HSE06 on r2SCAN geometries gives a Zn atom (bonded to 5 O; 2.72 Å from the defect) at interstitial H (charge -1; as a hydroxyl; nearest metals Zn at 2.5 Å, In at 2.5 Å, In at 2.7 Å, Zn at 2.7 Å and Zn at 2.8 Å) in amorphous InGaZnO4 (cooled at 270 K/ps) (remark: such values missed their lab check; a learned potential made the glass; the structure isn't a minimum in HSE06; it may ionize in a larger cell; metals trap two of the electrons, and in HSE06 such forms are almost never as stable as charge +1; includes a lasting rearrangement of the glass) a C_Q (e²qQ/h) of ⁶⁷Zn of -11.1 MHz.